Calculated properties

InGaSbBi (R3m) | rSCAN | average DOS within approximately ±0.2 eV of the Fermi level 0.062 states/eV per atom
TaNbCN (P4/mmm) | SCAN | average DOS within approximately ±0.2 eV of the Fermi level 0.394 states/eV per atom | average band velocity magnitude at EF 8.526 10⁵ m/s
IrPt3Ge4 (Pm), in the IrPt3Si4 lattice | PBE+SOC | average DOS within approximately ±0.2 eV of the Fermi level 0.247 states/eV per atom
NbMoCo4 (F-43m), +1% uniaxial strain parallel to [111] | PBEsol | average DOS within approximately ±0.2 eV of the Fermi level 1.795 states/eV per atom | E_strained − E_unstrained 1.154 meV per atom | tension-positive uniaxial stress 3.404 GPa